DFT (LDA) predicts that AbA AbA MoSSe bilayer, upper layer Se-Mo-S and lower layer S-Mo-Se (bottom to top) (under 1 GPa of vertical compressive stress, atomic planes lettered upward, capitals mark anions) (remark: not checked against measurements) has a ΔH relative to AbA BcB of 102.04 meV per unit cell and an interlayer distance between facing atomic planes of 3.645 Å.